Within r²SCAN-L, CO$_{2}$ [Pbcn] (remark: doubtful) is found to have a hole eff. mass (directional harmonic avg.) of 3.821 mₑ.